DFT results

the reaction SiCl4* → SiCl3* + Cl* on Ni-terminated δ-Ni2Si(100) (axes b < a < c) precovered with 5.7 Cl per nm² (1.05 nm² surface supercell) was studied in RPBE//rev-vdW-DF2 (remark: DFT didn't follow the whole path; the clean surface's value is doubtful), where its ΔETS relative to the clean surface (gas-phase reference for both) equals 0.98 eV.

Within r²SCAN+rVV10, a BaTiO3–CaTiO3 perovskite superlattice with (111) orientation (space group P1, fully relaxed cell, 3/1 cation-plane repeat) (remark: not checked against measurements) is found to have an average Ba bond length of 2.812 Å, a minimum bond length around Ba of 2.726 Å, an effective CN of Ba atoms of 11.8, a max. Ba displacement from ideal site of 0.14 Å, an average Ca bond length of 2.585 Å and a minimum bond length around Ca of 2.454 Å.

Within ωB97X-D3(BJ), the gas-phase protolysis B(CH3)3 + PH3 → CH3B(CH3)PH2 + CH4 is found to have a bond length r(B–C) (reactant 1, reacting bond) of 1.58 Å, a Mayer bond order of the first reactant's reacting boron–carbon bond of 1.19, a q_Hirshfeld(B) in the first reactant of 0.20 e, a length of the reacting H–P bond in the second reactant of 1.42 Å and a Mayer bond order of the second reactant's reacting hydrogen–phosphorus bond of 0.98.

interstitial O at the Σ5 (310)[001] symmetric tilt grain boundary in bcc Mo (one O atom per 0.31 nm² of boundary, pulled along its normal at 0 K with the lateral lattice held, 52-site bicrystal 5.2 Å across at its narrowest with boundaries 13 Å apart, strain counted from the clean bicrystal's length, tension positive) was studied in r2SCAN (remark: a rearranged structure's, as it has already given way in part), where its stress along the loading direction at 12% strain equals 23.5 GPa, its stress along the loading direction at 13.5% strain equals 25.1 GPa, its stress along the loading direction at 14.25% strain equals 25.6 GPa and its stress along the loading direction at 15% strain equals 20.5 GPa.

water-induced Si–Br bond scission in the Si(SiH3)3–Br cluster model of post-halogen-etch Si in aqueous media (no explicit water beyond the model, etchant concentration 1 mol·L⁻¹, direct mechanism, no adduct formed) was studied in LC-ωPBE-D3(BJ)/SMD//B3LYP-D4 (remark: this method missed its lab check; no saddle was found, so a constrained structure stands in for it), where its Gibbs free energy of the transition state (Si–O formation, Si–Br cleavage) relative to the separated reactants at 25 °C equals 112.7 kJ/mol.

Within rev-vdW-DF2 with spin-orbit coupling, the ZrS2 monolayer supported on a polar α-In2Se3-like In2Te3 monolayer (2×2 ZrS2 on the octahedral side of a √3×√3 polar layer strained to match, 30° twist, P away from ZrS2) (remark: not checked against measurements; rough, as the gap is nearly or fully closed) is found to have a VBM vs. top-side vacuum level at Γ (supercell, folded BZ) of -5.575 eV, a share of the VBM partial charge density in layer 1 from the bottom of 74 %, a share of the VBM partial charge density in layer 2 from the bottom of 26 %, a conduction-band minimum (CBM) at Γ in the folded zone, measured from the upper vacuum level of -5.533 eV, a layer-projected weight of the conduction band minimum (CBM) on layer 1 from the bottom of 2 % and a layer-projected weight of the conduction band minimum (CBM) on layer 2 from the bottom of 98 %.

Within harmonic transition-state theory on r²SCAN+rVV10//rev-vdW-DF2, the reaction Rh(EtCp)(cod)* → Rh(cyclo[CH2CH2CHCHCH2CHCHCH])(EtCp)* + H* on Rh(211) precovered with 1.1 (EtCp) per nm² (1.78 nm² cell, cod: 1,5-cyclooctadiene) (remark: the same calculation in rev-vdW-DF2 missed its lab check on clean surfaces' barriers; the slab's lower magnetic state isn't used; may be too fast, as any rise to the separated fragments isn't counted) is found to have a log10 of the reactive uptake coefficient at 300 °C, excluding site blocking by the layer of 0.0.

Within RPBE, the oxygen vacancy near the interface between a HfO2/SiO2 stack and Si0.75Ge0.25(001) strained to the silicon lattice (2.6 Å into the amorphous SiO2 from interface 1, the upper (001) face of Si0.75Ge0.25 against SiO2, total charge 0, reaction: among the atoms of Si-Si + HF, a step that breaks F-H and forms Hf-O, O-Hf, Si-H and Si-F) (remark: one path at one site in one model; a more direct path may be much lower; the reactants have a lower arrangement; not checked against measurements) is found to have an activation energy of the forward reaction of 0.65 eV.

Within rev-vdW-DF2, SiHCl3/C54-TiSi2(111) (Si termination, F precoverage 13.2 nm⁻²) (1.36 nm² surface supercell) (remark: this method missed its lab check on clean surfaces; the surface itself rearranges; the layer rearranges into a lower form than its reference; a pose with a barely broken bond is lower; an adsorbed state may be short-lived; the search may have missed a lower arrangement of the layer; may include a further rebuilding of the surface; the layer is metastable) is found to have a shift in adsorption energy vs. the clean surface (positive if weaker) of -0.01 eV.

O on N's site next to interstitial H in wurtzite GaN (space group P63mc) (net spin 1 μB at charge +1 and 0 μB at charge 0, in a metastable form at charge 0) was studied in HSE06 (remark: one charge is never the lowest (negative U); the pair isn't bound at some charges), where its ΔQ (+1/0) equals 2.46 amu^½ Å and its maximum displacement of any atom between the q = +1 and q = 0 geometries equals 0.52 Å.

A carbon atom occupying an oxygen lattice site complexed with a silicon atom occupying a hafnium lattice site in ordered Hf0.5Zr0.5O2 (space group Pc, no. 7) (polar orthorhombic phase, Hf and Zr in alternate (001) planes, charge -1, spin 1/2, on the O site with 2 Hf and 2 Zr at a mean 2.19 Å, about C1 symmetry, nucleus: O with 2 Zr at 2.12 to 2.26 Å and 2 Hf at 2.15 to 2.29 Å, 2.79 Å from the atom with the most spin) was studied in HSE06 (remark: this charge is never the stable one), where its isotropic ¹⁷O HFCC equals -9.29 MHz, its ¹⁷O dipolar hyperfine coupling T (A∥ = a_iso + 2T) equals -3.89 MHz, its ¹⁷O quadrupole coupling constant equals -1.04 MHz, its EFG asymmetry parameter η equals 0.89, its net spin within the atom's Voronoi cell equals 0.029 electrons and its s contribution to the site's PAW-sphere spin magnetisation equals 0.001 electrons.

Within LDA on r²SCAN+rVV10 geometries, a Pca2_1-phase Hf0.5Zr0.5O2(001) slab between two TaC(001) contacts held at the same potential (film thickness 8 cation planes, ordered cation arrangement, misfit strain taken up by rock-salt TaC, sharp interfaces, no domain walls, P measured from cubic fluorite) (remark: not checked against measurements; the electrode is strained by up to 5.3%) is found to have an E⊥ in the film (normal to the film plane, negative if opposing P) of -8.0 MV/cm.

A gold interstitial defect in trigonal yttrium oxyfluoride was studied in DD-RSH-CAM (remark: a lower state may be missing; the guest may have taken a host atom's site; spin-orbit coupling matters here, and is left out; less sure for a partly filled d or f shell; the host's gap may be too wide; this method missed its lab check), where its ε(1+/1−) − Ev equals 5.65 eV and its Ec − ε(1+/1−) equals 2.87 eV.

Within r²SCAN ΔSCF on r²SCAN+rVV10 geometries, an N atom (bonded to 2 C and Ta; N-C 1.46 Å, N-Ta 2.04 Å; one of 3 alike) of intact adsorbed Ta(NMe2)5 on bare CoSi2(111), ending in a Si-Co-Si trilayer (coverage 0.91 per nm²) (remark: not checked against measurements; at best metastable, as a reacted form is lower) is found to have an initial-state part of the N 1s shift (relative to N bonded to 2 C and Ta in gaseous Ta(NMe2)5, a mean over 5 such atoms, after adding the adsorbate-free surface's work function) of 2.19 eV.

C solute at the 52.2° asymmetric (3 -4 0)/(2 -11 10) boundary, Σ75, in FCC Ir (most stable arrangement found, 3.61 solute atoms per nm²) was studied in PBEsol + SOC + Landauer transport (remark: the same calculation in r2SCAN missed its lab check on pure metals' clean boundaries), where its solute-induced increase in specific grain boundary resistance equals 0.073 fΩ m², its specific resistance equals 0.685 fΩ m², its average reflection probability R for electrons incident from the (3 -4 0) grain equals 57.3 %, its average reflection probability R for electrons incident from the (2 -11 10) grain equals 56.7 % and its G/A (Landauer) equals 0.8321 ×10¹⁵ S/m².

A Zn atom (bonded to 4 O; 3.71 Å from the defect) at an O vacancy (charge +2; the missing O was bonded to 3 In and 1 Zn; nearest metals In at 2.3 Å, Zn at 2.4 Å, In at 2.7 Å, In at 2.8 Å and In at 3.0 Å) in a-InZnO (In:Zn = 2:1) was studied in LAK on r²SCAN geometries (remark: such values missed their lab check; a learned potential made the glass; includes a lasting rearrangement of the glass), where its electric quadrupole interaction constant C_Q(⁶⁷Zn) equals 21.1 MHz.